[r²SCAN] O vacancy with added H near the amorphous HfO2/amorphous In3GaZn2O8 interface, 0.1 Å deep in a-HfO2, measured from interface 1 (remark: one site in one model; a lower structure may be missing; the passivant doesn't stay bonded at the defect; binding against interstitial H probably comes from the glass's unlike sites, not an attraction; includes a wider rearrangement of the stack; not checked against measurements): binding energy of H relative to interstitial H at 5.6 Å into the amorphous HfO2, positive for bound, E_F at the a-In3GaZn2O8 midgap = 0.85 eV
[HSE] O vacancy with added H near the amorphous HfO2/amorphous InGaZnO4 interface, 5.7 Å deep in a-HfO2, measured from interface 1 (remark: one site in one model; a lower structure may be missing; the passivant doesn't stay bonded at the defect; includes a wider rearrangement of the stack; not checked against measurements): energy to release H to an interstitial site 5.6 Å into amorphous HfO2, Fermi level at the VBM of amorphous InGaZnO4 = 0.31 eV, hydrogen binding energy with respect to interstitial H 5.6 Å into amorphous HfO2 (positive = bound), Fermi level at the conduction-band minimum of amorphous InGaZnO4 = 0.31 eV